DFT results

Crystal	Space group	System	Functional	Result
dicobalt boride(101) surface	I4/mcm	8.1 Å thick layer	DFT-PBE	magnetization M 0.74 μ_B/atom
dirubidium trisulfide(100) surface	Cmc2_1	11.0 Å thick layer	PBE+D3(BJ)	CBM depth below vacuum 3.05 eV
InAl2AsSb2(010) surface	Cm	4.4 Å thick layer	DFT-PBE	calculated energy gap 1.41 eV
Cd5Se2Te3(010) surface	Cm	4.6 Å thick layer	PET-OMAD-S+D3(BJ) (machine-learned potential)	surface energy σ 0.45 J/m²